Task: estimate the DFT-r2SCAN result for a (0001)-oriented surface of Sn5GaMn6Zr [P-6m2] (top layer 2 Sn, then Sn and, on the other side, top layer Sn, then 3 Mn).
Answer: average surface energy 0.76 J m-2 and directionally averaged mean tensile surface stress f 1.4 N/m

Q: What does DFT-r2SCAN give for a neutral missing Zr atom in rock-salt ZrC [Fm-3m] (Zr-rich)?
A: The formation energy E_f is 8.46 eV.